Formula, System, Functional, Remark, Average Born effective charge of Ge along the a axis [e], Mean Ge BEC along b [e], Average Born effective charge of Ge along the c axis [e], Average Born effective charge of Ti along the a axis [e], Mean Ti BEC along b [e], Average Born effective charge of Ti along the c axis [e]
anatase-phase TiO2 in which germanium replaces 3 of the titanium atoms in 8 formula units, "one special quasirandom structure, stress-free, space group P2, axes of the ideal anatase cell ordered a ≤ b", PBEsol on r2SCAN+rVV10 geometries, not checked against measurements, 4.94, 4.94, 4.48, 5.70, 5.70, 5.36
anatase TiO2/GeO2 (100) superlattice, "1 and 1 cation planes in turn, stress-free, space group P21/m, the ideal anatase cell's axes", PBEsol on r2SCAN+rVV10 geometries, not checked against measurements, 4.21, 4.26, 4.65, 6.00, 6.37, 4.70